Computed values

Crystal  Space group  Functional  Result
Ca<sub>2</sub>PI  R-3m, no. 166  HSE06  calculated minimum vertical gap between the valence and conduction bands 2.68 eV
cesium titanium bromide (Cs<sub>2</sub>TiBr<sub>6</sub>)  Fm-3m, no. 225  r2SCAN+rVV10  density 4.40 g/cm^3; cohesive energy (E<sub>coh</sub>) 3.47 eV/atom
Ca2BiI  R-3m  r2SCAN with spin-orbit coupling  r2SCAN spin splitting at the valence band maximum 0.000 meV; α<sub>R</sub> (VBM, r2SCAN) 0.00 eV Å; r2SCAN spin splitting at the conduction band minimum 0.000 meV; Rashba parameter at the conduction band minimum (r2SCAN) 0.00 eV Å; valley splitting at the valence band maximum (r2SCAN) 0.000 meV
Ba2PBr  R-3m  r2SCAN+rVV10  bulk modulus K 31 GPa